Computed values

B₂O₅SrZn (space group #5), neutral O monovacancy (site 3 of 3), 27-atom cell by DFT-LDA -> theoretical widest gap near the Fermi level 3.204 eV, theoretical gap between filled and empty levels 3.204 eV
CdCs₂HSb (space group #11) by DFT-LDA -> volume 35 Å³/atom
ordered In₀.₆Al₀.₄P (space group #8) by HSE -> volume 23 Å³/atom
hexagonal palladium monotelluride, (10-10) surface, 7.2 Å film by GGA-PBEsol -> work function 4.7 eV
GeSi3C3Sn (space group C2), P substituting for C (site 4 of 4), 1 in 12 by DFT-LDA (remark: doubtful: it includes the strain energy of another functional's geometry) -> substitution energy -0.8 eV
Mg2CdZnSe4 (space group P3m1), neutral O interstitial, 32-atom cell, from the pure elements by r²SCAN+rVV10 -> formation energy -0.7 eV
Ba₂MnO₆Sr (space group #225) by r²SCAN (remark: doubtful: it includes the strain energy of another functional's geometry) -> formation energy -2.4 eV/atom
valentinite (antimony trioxide), (001) surface, 5.4 Å film by r²SCAN -> electron affinity 5.3 eV
HgSe₂Tl₂ (space group #14), neutral Se monovacancy, 30-atom cell by GGA-PBEsol -> theoretical widest gap near the Fermi level 0.613 eV, theoretical gap between filled and empty levels 0.613 eV
TaV₂W₃ (space group #123), substitutional Re on the W site (next to 8 V and 6 W), 1 in 12 by r²SCAN -> substitution energy -0.8 eV
Sr2Zn2BiAsF2 (space group Imma) by GGA-PBEsol -> volume 20 Å³/atom
I₇Nb₃Te (space group #156) by HSE06+D3(BJ) -> theoretical smallest direct gap 1.184 eV
Cd₃O₂S (space group #9), (010) surface, 5.7 Å film by HSEsol -> ionization energy 6.8 eV
Al₃GaIn₃N₇ (space group #160), neutral In monovacancy (site 2 of 3), 42-atom cell by r²SCAN -> theoretical gap between filled and empty levels 0.163 eV
Ru₂ScZr (space group #225) by r²SCAN-L (remark: doubtful: it includes the strain energy of another functional's geometry) -> formation energy -0.7 eV/atom
Al₄Au₃SnY₂ (space group #21), substitutional Ga on the Al site (site 1 of 3), 1 in 12 by HISS -> density of states within about 0.4 eV of the Fermi level 0.242 states/eV per atom